Calculated properties

Within HSE06, K2SnHfSe4 (P-1) (remark: doubtful: it includes the strain energy of another functional's geometry) is found to have an energy relative to the P2/m order with 46% unlike pairs of 149.6 meV/atom.
Within MACE-MPA-0 (machine-learned potential), PSnTe2Y4 (Cmmm) (P2/m-ordered, unlike-pair fraction 62%) is found to have an energy relative to the P2/m order with 46% unlike pairs of 39.16 meV/atom.
BiS4Tl2Y (Cmmm) (P2/m-ordered, unlike-pair fraction 62%) was studied in PET-OMAD-S (machine-learned potential), where its energy relative to the P2/m order with 46% unlike pairs equals 256.2 meV/atom.
Within r²SCAN, ordered SrHf0.5Zr0.5P2 (Imma) is found to have an energy relative to the P2/m order with 46% unlike pairs of 165.7 meV/atom.
ordered Sr2AsCl0.5Br0.5 (Cmmm) (P2/m-ordered, unlike-pair fraction 62%) was studied in PET-MAD-S 1.6+D3(BJ) (machine-learned potential), where its energy relative to the P2/m order with 46% unlike pairs equals 59.64 meV/atom.
Gd4PSnTe2 (Imma) (C2/m-ordered, unlike-pair fraction 62%) was studied in HSE06 (remark: doubtful: it includes the strain energy of another functional's geometry), where its energy relative to the P2/m order with 46% unlike pairs equals 73.73 meV/atom.
Within AM05, InLuSr2Te4 (Imma) (C2/m-ordered, unlike-pair fraction 62%) (remark: doubtful: it includes the strain energy of another functional's geometry) is found to have an energy relative to the P2/m order with 46% unlike pairs of -6.863 meV/atom.
Within LDA, ordered Sc2P0.5As0.5Bi (Imma) (C2/m-ordered, unlike-pair fraction 46%) (remark: doubtful: it includes the strain energy of another functional's geometry) is found to have an energy relative to the P2/m order with 46% unlike pairs of 4.713 meV/atom.